| compound | symmetry | case | theory | remark | result |
|---|---|---|---|---|---|
| GaIn2Zn2Ge | P1, triclinic | (001) in-plane biaxial strain of +0.8% | PET-MAD-S 1.6 (machine-learned potential) | doubtful | strain-induced change in total energy 0.581 meV/atom; half-trace of the in-plane stress tensor (compression negative) 0.593 GPa |
| MnCuNaSe2 | Cm, monoclinic | (001) in-plane biaxial strain of -1.6% | MACE-MPA-0 (machine-learned potential) | - | strain-induced change in total energy 2.735 meV/atom; half-trace of the in-plane stress tensor (compression negative) -1.296 GPa |
| Cu3Pt2Co2 | C2/m, monoclinic | (001) in-plane biaxial strain of -0.75% | MACE-MPA-0 (machine-learned potential) | - | strain-induced change in total energy 1.306 meV/atom; half-trace of the in-plane stress tensor (compression negative) -2.138 GPa |
| double perovskite CoFeLa2O6 | R-3, rhombohedral | -1.5% axial strain in the [0001] direction | PET-OMat-S+D3(BJ) (machine-learned potential) | - | strain-induced change in total energy 1.924 meV/atom; axial stress under uniaxial loading (tensile positive) -3.607 GPa |